DFT results

[PBEsol] Cu3AsSe4 (space group I-42m), +3% shear, axes [110] and [001]: density of states within about 0.2 eV of the Fermi level = 0.340 states/eV per atom, energy relative to the unstrained cell = 2.001 meV/atom, shear stress = 0.998 GPa
[r2SCAN+D3(BJ)] AgSrAsO4 (space group Cmcm): lowest optical phonon at the zone centre (negative if imaginary) = 30.96 cm⁻¹, mean electronic relative permittivity = 3.421, long-wavelength refractive index (mean over directions) = 1.849
[MACE-MPA-0 (machine-learned potential)] Ga2In2AsP2Sb (space group P2), -2% (100) biaxial strain (remark: without LO-TO splitting): highest zone-center phonon frequency = 312 cm⁻¹
[rMS-RPBEl] ZnSiN2 (space group R-3m), +1% strain applied along the [11-20] axis: calculated band gap = 2.4 eV
[BLYP] AlIn4P4Sb (space group Imm2): calculated band gap = 0.0 eV
[PET-OMat-S (machine-learned potential)] Ga3AlN3Sb (space group P3m1): formation energy = -0.3 eV per atom
[r2SCAN] chalcopyrite FeAgSe2 (space group I-42d) (remark: without LO-TO splitting): highest zone-center phonon frequency = 261 cm⁻¹
[r2SCAN+rVV10] Zn2Ni3W (space group P4/mmm): formation energy = -0.1 eV per atom
[r2SCAN] Pb2GeS2Se (space group I4/mmm): mean electron effective mass = 0.20 electron masses
[PBEsol] Al3RuCo2 (space group P4/mmm): formation energy = -0.6 eV per atom
[HISS] ordered CdS0.5Se0.5 (space group I41/amd), -1.5% (001) biaxial strain: calculated smallest direct gap = 2.000 eV, energy relative to the unstrained cell = 4.447 meV/atom, mean in-plane stress, positive in tension = -2.297 GPa
[PBEsol] Sn5PbTe6 (space group P-31m): volume = 32 Å³ per atom